DFT results

Crystal, Symmetry, Case, Method, Remark, Lowest principal elastic dipole moment at charge +1 and E_F = E_v (positive sign: defect expands the lattice) [eV], "Middle eigenvalue of the elastic dipole tensor, charge state +1, E_F at the valence band maximum (positive for lattice expansion) [eV]", "Largest principal elastic dipole component, q = +1, Fermi level referenced to and set at the VBM (positive sign for lattice dilation) [eV]"
alpha-Al₂O₃, "R3̄c, rhombohedral", "Os-on-Al substitution (Os_Al), ground-state structure at each charge state q", DFT (r2SCAN), the supercell may bias an open shell's anisotropy; not checked against measurements, 7.9, 10.6, 17.0
monoclinic HfO2, P21/c, "La on Hf's site next to Ta on Hf's site, in its lowest form at each charge", hybrid DFT (HSE06), the supercell may bias an open shell's anisotropy; not checked against measurements, 7.2, 17.3, 22.9